DFT results

one-shot HSE06 on r²SCAN+rVV10 orbitals and geometries gives an unsupported (001) nanosheet comprising 6 cationic layers of antipolar Pbca-ZrO2 (bare slab with 2 Al replacing Zr in the second cation layer and 1 oxygen vacancy per 53 Å² in-plane cell, indices in the 10.1 × 5.3 × 5.1 Å basis) (remark: the same calculation in r2SCAN+rVV10 missed its lab check; includes a lasting rearrangement of the host; the doped film is only metastable with the dopants in the middle; includes a rearrangement of a face with the dopants in the middle) a segregation energy from the film's middle (negative if favorable) of -0.812 eV per Al.